DFT results

When tetragonal Sc<sub>2</sub>GaSn<sub>3</sub> (space group I4<sub>1</sub>/amd) is calculated with DFT (r2SCAN), the second-order elastic constant C<sub>11</sub> is 129 GPa, the second-order elastic constant C<sub>12</sub> is 71.2 GPa, the second-order elastic constant C<sub>13</sub> is 34.9 GPa, the second-order elastic constant C<sub>33</sub> is 116 GPa, the second-order elastic constant C<sub>44</sub> is 43.9 GPa and the second-order elastic constant C<sub>66</sub> is 72.5 GPa.
When hexagonal BaCdPoO (space group P6<sub>3</sub>mc) is calculated with r2SCAN+rVV10, the E<sub>f</sub> is -1.6 eV per atom.
We ran hybrid DFT (HSE06) on monoclinic C<sub>5</sub>H<sub>9</sub>BCl<sub>3</sub>CuNO<sub>3</sub> (space group Cc) and found that its largest sphere-integrated Cu moment magnitude is 0.70 μ_B.
We ran DFT (r2SCAN) on tetragonal CaSn<sub>2</sub>Ge (space group P4/mmm) and found that its mean Ca Bader volume is 13.9 Å^3, its mean Sn Bader volume is 28.7 Å^3 and its mean Ge Bader volume is 26.6 Å^3.
We ran DFT (r2SCAN) on cubic HfTiFeCo (space group F-43m) and found that its modulus of the Hf atomic spin moment with SO coupling is 0.26 μ_B, its modulus of the Ti atomic spin moment with SO coupling is 0.63 μ_B, its modulus of the Fe atomic spin moment with SO coupling is 1.42 μ_B, its modulus of the Co atomic spin moment with SO coupling is 1.29 μ_B and its net spin magnetisation including spin-orbit coupling is 1.09 μB per formula unit.
We ran r2SCAN+SOC on monoclinic Na<sub>2</sub>UN<sub>3</sub> (space group C2/m) and found that its SOC-induced valence-band spin splitting is 0.00 meV, its spin-splitting parameter α of the valence band is 0.00 eV Å, its energy separation of the spin-split conduction bands is 0.00 meV and its spin-splitting parameter α of the conduction band is 0.00 eV Å.
We ran DFT (r2SCAN) on ScAuGe (space group P-6m2) and found that its ρλ along the worst axis is 130 ×10⁻¹⁶ Ω m².
We ran DFT (r2SCAN) on Pd6PtGe2 (space group R-3m) and found that its colour parameter L* is 82, its a* is 1, its CIE 1976 b* coordinate is 4 and its C* (CIELAB color) is 4.